Calculated properties

Task: estimate the DFT (r2SCAN) result for monoclinic Cd2UO5 (C2/c).
Answer: formation energy -2.29 eV/atom

Q: What does DFT (r2SCAN) give for trigonal Sr2Cu3Fe3O8 (P-3)?
A: The formation energy is -1.58 eV/atom.

Q: What does r2SCAN+rVV10 give for hexagonal Sb2Te (P-3m1)?
A: The formation energy is -0.07 eV/atom.

Q: What does DFT (PBE) give for TiC (Pm-3m)?
A: The formation energy is 0.35 eV/atom.
In experiments on TiC (NaCl type, Fm-3m), the formation enthalpy is -184.1 kJ/mol, or -0.95401 eV/atom (298 K).